Calculated properties

1. La5MnOs3O16 (P-1), 189Os Mössbauer spectrum: DFT-r2SCAN mean isomer shift against a source of ¹⁸⁹Ir -0.25 mm/s
2. β-osmium tetraphosphide (P1̄), 189Os Mössbauer spectrum: DFT-r2SCAN mean isomer shift against a source of ¹⁸⁹Ir 0.28 mm/s
3. MgZn2-type Os₂Pr, 189Os Mössbauer spectrum: DFT-r2SCAN mean isomer shift against a source of ¹⁸⁹Ir -1.32 mm/s
4. orthorhombic OsTaTe₄ (Pmn2₁), 189Os Mössbauer spectrum: r2SCAN+rVV10 mean isomer shift against a source of ¹⁸⁹Ir 0.64 mm/s
5. hexagonal Laves phase Os₂Sm, 189Os Mössbauer spectrum: DFT-r2SCAN mean isomer shift against a source of ¹⁸⁹Ir -1.38 mm/s
6. cubic Os₄Zr₁₁ (Fm3̄m), 189Os Mössbauer spectrum: DFT-r2SCAN mean isomer shift against a source of ¹⁸⁹Ir -1.76 mm/s
7. tetragonal Os₄Ba₁₁O₂₄ (I4₁/a), 189Os Mössbauer spectrum: DFT-r2SCAN mean isomer shift against a source of ¹⁸⁹Ir -1.46 mm/s